NbNi in P4/nmm was studied in r²SCAN, where its electronic density of states near the Fermi level (within about 0.4 eV) equals 0.661 states/eV per atom, its polycrystalline shear modulus in the Voigt-Reuss-Hill approximation equals 59.47 GPa, its VRH Young's modulus equals 162.6 GPa, its elastic constant C11 equals 245.8 GPa, its elastic constant C12 equals 204.8 GPa and its elastic constant C13 equals 159.2 GPa. In experiments on NbNi (amorphous), the Young's modulus is 129 GPa.
A neutral Sb-on-In antisite (Sb_{In}) (site 3 of 3) in In3Al5P6Sb2 in Cm (48-atom cell) was studied in HSE06, where its electronic density of states near the Fermi level (within about 0.4 eV) equals 0.051 states/eV per atom.
Within N12-SX, a Cr substitutional on Cu (Cr_{Cu}) (site 1 of 2) in kesterite-type Cu2ZnSnSe4 (1 in 8) is found to have a theoretical maximum gap around the Fermi energy of 0.388 eV, a theoretical HOMO-LUMO energy gap ΔEHL of 0.042 eV, a total magnetic moment per cell of 4.998 μB and a largest local magnetic moment (spin contribution) of 3.901 μB. As measured, undoped Cu2ZnSnSe4 (I-4) has a band gap of 1.04 eV.
Within r²SCAN, a Ge substitutional on P (Ge_{P}) in In4NP2As in Pmm2 (1 in 8) is found to have an electronic density of states near the Fermi level (within about 0.4 eV) of 0.168 states/eV per atom.
The (100) surface of YHOSe in P21/m (10.3 Å film) was studied in PBEsol, where its valence band maximum below the vacuum level equals 5.25 eV.
Within MS2, AlNbO4 in C2/c is found to have an electron band mass of 4.38 m_0.
Within r²SCAN, Sn3GeSi2 in Cm is found to have a volume per atom of 27.5 Å^3/atom.
A Sn substitutional on Nb (Sn_{Nb}) in NbS in P3m1 (1 in 18) was studied in r2SCAN+D3(BJ), where its energy of substitution equals 3.84 eV.
Within r²SCAN, a neutral missing Mg atom (v_{Mg}) (next to 2 Ag, 8 Ca and 4 Mg) in Ca3Mg2Ag in C2/m (36-atom cell, from the pure elements) is found to have an E_form of 0.68 eV.
The (110) facet of HgF2 in Fm-3m (21.5 Å film) was studied in r2SCAN+SOC, where its valence band maximum below the vacuum level equals 7.36 eV.
Ta3Nb4N7 in Amm2 was studied in HSE06, where its formation enthalpy equals -1.29 eV atom⁻¹.
Hf2TeSeH2I2 in Pm was studied in SCAN+rVV10 (remark: doubtful: it includes the strain energy of another functional's geometry), where its E_mix (ref. HfTeHI and HfSeHI, both R3m) equals 3.466 meV/atom.
Within r²SCAN, a Pb substitutional on Cd (Pb_{Cd}) in CdO in Fm-3m (1 in 16) is found to have a cell parameter a of 4.755 Å, an average distance from the dopant site to its 6 nearest neighbors of 2.459 Å and a ΔV_atom/V_atom of 1.969 %.
The (10-10) facet of ZnPbF6 in R-3 (7.6 Å film) was studied in LDA (remark: doubtful: it includes the strain energy of another functional's geometry), where its E_surf equals 0.77 J/m2.
The (11-20) surface of Mn3Co3Si2 in R3m (7.9 Å film) was studied in HSE03, where its E_vac − EF equals 4.34 eV.
The (11-20) surface of SnGe8C in R3m (7.9 Å film) was studied in SOGGA, where its E_vac − EF equals 4.46 eV.